Calculated properties

At the ωB97X-D3(BJ) level, the transition state of the gas-phase oxidative addition Ir(EtCp)(CO) + SiH4 → IrH(EtCp)(SiH3)(CO) (via the spin-triplet route) shows a magnitude of the imaginary vibrational frequency of 140 cm⁻¹, a Hirshfeld group charge Q of the atoms originating from the first reactant of 0.05 e and a total spin population on the atoms of the first reactant of 1.80.
At the ωB97M-V//ωB97X-D3(BJ) level, the gas-phase ligand exchange Ti(N(CH3)2)3Cp + AlCl3 → Ti(N(CH3)2)3Cl + AlCpCl2 (remark: not checked against measurements; a lower saddle may exist; a far lower saddle may exist) shows an activation enthalpy at 298 K relative to the separated reactants on the singlet surface of 4.3 kJ/mol.
At the r2SCAN on r2SCAN+rVV10 geometries level, an N atom (bonded to 2 H and N, and to Cu of the surface) of intact adsorbed tBuNHNH2 on Cu(111) (clean surface) (surface coverage 1.14 nm⁻²) shows a net Bader charge of the nitrogen atom in the ground state of -0.83 e, a final-state Bader charge of N, including the core-hole charge of -1.00 e and an adsorbate's uptake of Bader electrons in response to core ionisation (overstates the charge transfer) of 0.52.
According to ωB97M-V/SMD//B3LYP-D4, the intermediate in the aqueous cleavage of the Si-C bond of SiF3-C2H5 (a cluster model of a low-k film, as made or after a plasma) by OH⁻ (3 further explicit waters, etchant at 1 mol/L, associative path; at this point: adduct) has a Wiberg bond index of the Si–C bond to the leaving group of 0.75, a partial charge on the central Si from IAO population analysis of 1.91 e, a leaving C atom charge (IAO) of -0.74 e and a bond order (Wiberg) of the new Si–O linkage of 0.68.
At the harmonic transition-state theory on RPBE//rev-vdW-DF2 level, the surface reaction SiHCl3* → SiHCl2* + Cl* over IrSi(011), Si-terminated, axes b < a < c, with a preadsorbed Si density of 7.6 per nm² (supercell area of 1.57 nm²) (remark: the surface itself rearranges; a pose with a barely broken bond is lower; an adsorbed state may be short-lived; the saddle is mainly another motion than the bond's breaking) shows a lg(k_rev/s⁻¹) at 300 °C, site-normalised, unit coverages of 0.5.
At the HSE06 on r2SCAN geometries level, an In atom (neighbours O at 2.02, 2.12, 2.15, 2.17 and 2.20 Å; nearest metal In at 3.17 Å; 2.36 Å from the defect) at an O vacancy (charge +2; the missing O was bonded to 4 In; nearest metals In at 2.2 Å, In at 2.2 Å, In at 2.4 Å, In at 2.4 Å and In at 3.0 Å) in amorphous indium zinc oxide with an atomic In:Zn ratio of 5:1 (remark: such values missed their lab check, which had only other elements; a learned potential made the glass; the sign means little, as η is near 1) shows an indium-115 quadrupolar coupling C_Q of 220 MHz and an asymmetry parameter of the nuclear quadrupole interaction of 0.95.
According to r2SCAN+rVV10, a single Br atom on free-standing monolayer 1H-WSe2 with two Se vacancies, one per face, as close together as possible (remark: r2SCAN+rVV10 missed the one such barrier measured; bonds of the sheet break open; new bonds form within the sheet; an electronic state is unsure) has an energy at the translocation transition state referenced to the gas-phase atom of 0.50 eV, an energy relative to ½ Br2 at the transition state for passing through of 1.66 eV and an energy relative to an adatom on the pristine sheet, at the transition state for passing through of 1.32 eV.
At the RPBE level, silver diffusion along the Σ11 (113)[1-10] symmetric tilt grain boundary in face-centered cubic iridium (remark: the same calculation in r2SCAN missed its lab check) shows an energy difference between substitutional Ag and the most stable state of Ag there of 0.00 eV and an E(Ag_Ir + V_Ir pair) − E(most stable Ag state there) of 0.95 eV.
According to r2SCAN, Bi migration by the vacancy mechanism in Ta2N (P-31m) (on Ta's site, paired with a vacancy of Ta) has a QTAIM charge of Bi in the ground-state configuration of -0.46 e, a magnetic moment of Bi in the lowest-energy state of 0 Bohr magnetons, a defect relaxation volume in the ground state of 5.2 Å³, a shortest Bi–Ta interatomic distance in the most stable configuration of 2.66 Å and a shortest Bi–N interatomic distance in the most stable configuration of 2.96 Å.
According to r2SCAN, an O atom (bonded to 3 Ga; 2.72 Å from the defect) at interstitial H (charge -1; as H on metal; nearest metals Ga at 1.5 Å, Ga at 2.2 Å, Ga at 2.7 Å, Ga at 2.8 Å and Ga at 2.9 Å) in glassy Ga2O3 (remark: such values missed their lab check; a learned potential made the glass; usually not the lowest form at this charge) has a ¹⁷O quadrupolar coupling constant C_Q of 6.39 MHz and an asymmetry parameter of the nuclear quadrupole interaction of 0.25.
According to rev-vdW-DF2, an ordered monolayer of the thiol C7H8S (R-SH → RS* + ½ H2, R = benzyl) on unmodified aluminum (111) (coverage 3.63 molecules nm⁻², 1 per surface cell) (remark: this kind of calculation missed its lab check) has a molecular layer thickness, taken as the vertical distance from the uncoated surface's top atom to the layer's top atom, H not counted of 6.4 Å.
According to PBEsol on HSE06 geometries, Pt on Si's site in 4H-SiC (P63mc) (4H polytype, charge -2, spin 1, on the hexagonal site of Si, about C3v symmetry, nucleus: C with 4 Si at 1.86 to 1.90 Å, 4.78 Å from the atom with the most spin, mean of 3 alike) (remark: the ground state is unsure; a mean over unlike nuclei or directions) has an A_iso(¹³C) of 2.43 MHz, a dipolar ¹³C hyperfine coupling constant T (A∥ = a_iso + 2T) of 0.29 MHz and a spin density integrated over the atom's Voronoi cell of 0.005 electrons.
According to r2SCAN, an antimony atom occupying a niobium lattice site (Sb_Nb) in niobium trialuminide (No. 139) has a net Bader charge of antimony of -1.82 e, a magnetic moment on the Sb atom of 0 Bohr magnetons, a V_rel of 15.2 Å³ and a shortest Sb-Al interatomic distance of 2.73 Å.
According to r2SCAN+rVV10, B1-phase ZnO with Na occupying 4.17% and Y occupying 4.17% of cation sites (fully relaxed, single Zn44Na2Y2O48 SQS) has a cell volume normalised by the number of cation sites of 19.77 Å³.
According to r2SCAN with HSE06 band edges, a palladium atom occupying a zirconium lattice site (Pd_Zr) in hafnium zirconate (No. 4) (ordered alloy) has a zero-phonon energy for electron capture at a centre of charge -1 of 2.88 eV, a lattice reorganization energy λ (e⁻ capture, initial q = -1) of 1.14 eV, an average vibrational quantum for electron capture by a centre of charge -1 of 53 meV, a lower bound on the electron–phonon coupling strength (Huang–Rhys S) for electron capture at defect charge -1 of 21.6, a classical NMP barrier (e⁻ capture, initial charge state -1) of 0.66 eV and a free-to-bound emission linewidth at 300 K (electron capture in charge state -1) of 0.66 eV.
At the r2SCAN level, solute Fe atoms in zirconium mononitride (No. 225) (chemical-potential range limited by precipitation of the pure elements or by vacancies forming spontaneously, without other compounds as competing phases) (remark: not checked against measurements) shows an equilibrium E_a for interstitial diffusion from the ground-state site, Zr-rich of 4.01 eV and an equilibrium E_a for interstitial diffusion from the ground-state site, N-rich of 6.10 eV.